{"compound": "reaction Mo((CH3)3CN)2Cl2(g) + SiH4(g) → Mo(s) + 2 CH3C(CH2)CH3(g) + SiCl2(g) + 3 H2(g) + N2(g)", "method": "rev-vdW-DF2", "remark": "this method missed its lab check, putting depositions too far uphill", "reaction energy (electronic) [eV]": 2.74, "free energy change of the reaction at 200 °C, 1 bar of each gas [eV]": -1.20, "free energy change of the reaction at 300 °C, 1 bar of each gas [eV]": -1.91, "free energy change of the reaction at 400 °C, 1 bar of each gas [eV]": -2.63}
{"compound": "reaction 1/2 [ScBr3]2(g) + 5/2 SiH3CH3(g) → ScSi(s) + 3/2 SiBr2(g) + 5/2 H2(g) + 5/2 CH4(g)", "method": "r2SCAN+rVV10//rev-vdW-DF2", "remark": "this method missed its lab check, putting depositions too far uphill", "reaction energy (electronic) [eV]": 3.14, "free energy change of the reaction at 200 °C, 1 bar of each gas [eV]": 1.20, "free energy change of the reaction at 300 °C, 1 bar of each gas [eV]": 0.81, "free energy change of the reaction at 400 °C, 1 bar of each gas [eV]": 0.42}
{"compound": "reaction 2 NiCp2(g) + 3/2 [AlCl3]2(g) + 13/2 H2(g) → Ni2Al3(s) + 4 CpH(g) + 9 HCl(g)", "method": "r2SCAN+rVV10//rev-vdW-DF2", "remark": "this method missed its lab check, putting depositions too far uphill", "reaction energy (electronic) [eV]": 7.30, "free energy change of the reaction at 200 °C, 1 bar of each gas [eV]": 5.22, "free energy change of the reaction at 300 °C, 1 bar of each gas [eV]": 4.73, "free energy change of the reaction at 400 °C, 1 bar of each gas [eV]": 4.27}
{"compound": "W(C6H6)2(g) + 6 H2O(g) → W(s) + C6H6(g) + 6 CO(g) + 9 H2(g)", "method": "optB88-vdW//rev-vdW-DF2", "remark": "this method missed its lab check, putting depositions too far uphill", "reaction energy (electronic) [eV]": 6.91, "free energy change of the reaction at 200 °C, 1 bar of each gas [eV]": -0.83, "free energy change of the reaction at 300 °C, 1 bar of each gas [eV]": -2.04, "free energy change of the reaction at 400 °C, 1 bar of each gas [eV]": -3.27}
{"compound": "the reaction Zr(N(CH3)2)3Cp(g) + 2 SiCl4(g) + 5 H2(g) → ZrSi2(s) + 3 CH3NCH2(g) + 5/2 C2H4(g) + 8 HCl(g)", "method": "RPBE//rev-vdW-DF2", "remark": "this method missed its lab check, putting depositions too far uphill", "reaction energy (electronic) [eV]": 8.21, "free energy change of the reaction at 200 °C, 1 bar of each gas [eV]": 3.63, "free energy change of the reaction at 300 °C, 1 bar of each gas [eV]": 2.71, "free energy change of the reaction at 400 °C, 1 bar of each gas [eV]": 1.81}
{"compound": "the reaction CoCp2(g) + 2 SiH3CH3(g) → CoSi2(s) + 6 C2H2(g) + 5 H2(g)", "method": "r2SCAN+rVV10//rev-vdW-DF2", "remark": "this method missed its lab check, putting depositions too far uphill", "reaction energy (electronic) [eV]": 13.52, "free energy change of the reaction at 200 °C, 1 bar of each gas [eV]": 7.28, "free energy change of the reaction at 300 °C, 1 bar of each gas [eV]": 6.17, "free energy change of the reaction at 400 °C, 1 bar of each gas [eV]": 5.05}
{"compound": "reaction 4 Al(CH3CH(CH2)CH3)3(g) + ZrCpCl3(g) → ZrAl3(s) + AlCl3(g) + 8/3 CH3CH(CH3)CH3(g) + 28/3 CH3C(CH2)CH3(g) + 5/3 CH3CCH(g) + 5/2 H2(g)", "method": "optB88-vdW//rev-vdW-DF2", "remark": "this method missed its lab check, putting depositions too far uphill", "reaction energy (electronic) [eV]": 7.81, "free energy change of the reaction at 200 °C, 1 bar of each gas [eV]": -2.09, "free energy change of the reaction at 300 °C, 1 bar of each gas [eV]": -3.92, "free energy change of the reaction at 400 °C, 1 bar of each gas [eV]": -5.74}
{"compound": "reaction Co(CH2CHCH2)(CO)3(g) + 1/2 CH3OH(g) → Co(s) + 3/2 CH2CCH2(g) + 3/2 CO2(g) + 1/2 HCHO(g)", "method": "r2SCAN+rVV10//rev-vdW-DF2", "remark": "this method missed its lab check, putting depositions too far uphill", "reaction energy (electronic) [eV]": 1.53, "free energy change of the reaction at 200 °C, 1 bar of each gas [eV]": 0.11, "free energy change of the reaction at 300 °C, 1 bar of each gas [eV]": -0.15, "free energy change of the reaction at 400 °C, 1 bar of each gas [eV]": -0.41}
{"compound": "the reaction 2 MoOCl4(g) + 9/4 (CH3)3CNH2(g) → Mo2N(s) + CH3C(CH2)CH3(g) + 5/4 CH3C(CH2)NH2(g) + 3/4 CO2(g) + 1/2 CO(g) + 8 HCl(g)", "method": "optB88-vdW//rev-vdW-DF2", "remark": "this method missed its lab check, putting depositions too far uphill", "reaction energy (electronic) [eV]": 6.11, "free energy change of the reaction at 200 °C, 1 bar of each gas [eV]": 0.28, "free energy change of the reaction at 300 °C, 1 bar of each gas [eV]": -0.75, "free energy change of the reaction at 400 °C, 1 bar of each gas [eV]": -1.77}
{"compound": "reaction Ir(acac)3(g) + 3 chd(g) → Ir(s) + 7/2 C6H6(g) + 6 CH3CHO(g)", "system": "acac: acetylacetonate, chd: 1,3-cyclohexadiene", "method": "rev-vdW-DF2", "remark": "this method missed its lab check, putting depositions too far uphill", "reaction energy (electronic) [eV]": 0.63, "free energy change of the reaction at 200 °C, 1 bar of each gas [eV]": -4.35, "free energy change of the reaction at 300 °C, 1 bar of each gas [eV]": -5.27, "free energy change of the reaction at 400 °C, 1 bar of each gas [eV]": -6.19}
{"compound": "the reaction Pt(CH3)2(cod)(g) + 5/2 chd(g) → Pt(s) + 7/2 C6H6(g) + C2H4(g) + C2H2(g) + 11/2 H2(g)", "system": "chd: 1,3-cyclohexadiene, cod: 1,5-cyclooctadiene", "method": "RPBE//rev-vdW-DF2", "remark": "this method missed its lab check, putting depositions too far uphill", "reaction energy (electronic) [eV]": 2.05, "free energy change of the reaction at 200 °C, 1 bar of each gas [eV]": -3.94, "free energy change of the reaction at 300 °C, 1 bar of each gas [eV]": -4.92, "free energy change of the reaction at 400 °C, 1 bar of each gas [eV]": -5.92}
{"compound": "reaction 5 Ti(CH3CH(CH3)O)4(g) + 3/2 Si3H8(g) → Ti5Si3(s) + 20 CH3C(CH3)O(g) + 13 H2(g) + 3/2 SiH4(g)", "method": "optB88-vdW//rev-vdW-DF2", "remark": "this method missed its lab check, putting depositions too far uphill", "reaction energy (electronic) [eV]": 30.65, "free energy change of the reaction at 200 °C, 1 bar of each gas [eV]": 6.96, "free energy change of the reaction at 300 °C, 1 bar of each gas [eV]": 2.79, "free energy change of the reaction at 400 °C, 1 bar of each gas [eV]": -1.38}
{"compound": "reaction Cu(hfac)2(g) + HCOOH(g) → Cu(s) + 2 Hhfac(g) + CO2(g)", "system": "Hhfac: hexafluoroacetylacetone (enol), hfac: hexafluoroacetylacetonate", "method": "optB88-vdW//rev-vdW-DF2", "remark": "this method missed its lab check, putting depositions too far uphill", "reaction energy (electronic) [eV]": -0.89, "free energy change of the reaction at 200 °C, 1 bar of each gas [eV]": -1.73, "free energy change of the reaction at 300 °C, 1 bar of each gas [eV]": -1.90, "free energy change of the reaction at 400 °C, 1 bar of each gas [eV]": -2.06}
{"compound": "the reaction Ni(acac)2(g) + 1/2 Si2Cl6(g) + 9/2 H2(g) → NiSi(s) + 2 CH2CHCHCCH2(g) + 3 HCl(g) + 4 H2O(g)", "system": "acac: acetylacetonate", "method": "r2SCAN+rVV10//rev-vdW-DF2", "remark": "this method missed its lab check, putting depositions too far uphill", "reaction energy (electronic) [eV]": 4.91, "free energy change of the reaction at 200 °C, 1 bar of each gas [eV]": 2.24, "free energy change of the reaction at 300 °C, 1 bar of each gas [eV]": 1.64, "free energy change of the reaction at 400 °C, 1 bar of each gas [eV]": 1.06}
{"compound": "the reaction Rh(hfac)(CO)2(g) + 3/4 Al(CH3)3(g) → Rh(s) + 3/4 Al(hfac)(CH3)2(g) + 1/2 CF3CHO(g) + 1/2 C2H4(g) + 2 CO(g)", "system": "hfac: hexafluoroacetylacetonate", "method": "RPBE//rev-vdW-DF2", "remark": "this method missed its lab check, putting depositions too far uphill", "reaction energy (electronic) [eV]": 0.48, "free energy change of the reaction at 200 °C, 1 bar of each gas [eV]": -0.99, "free energy change of the reaction at 300 °C, 1 bar of each gas [eV]": -1.27, "free energy change of the reaction at 400 °C, 1 bar of each gas [eV]": -1.55}
{"compound": "reaction 1/2 [NiCl2]2(g) + 1/3 B2H6(g) → Ni(s) + 2/3 BCl3(g) + H2(g)", "method": "rev-vdW-DF2", "remark": "this method missed its lab check, putting depositions too far uphill", "reaction energy (electronic) [eV]": -1.82, "free energy change of the reaction at 200 °C, 1 bar of each gas [eV]": -2.20, "free energy change of the reaction at 300 °C, 1 bar of each gas [eV]": -2.26, "free energy change of the reaction at 400 °C, 1 bar of each gas [eV]": -2.32}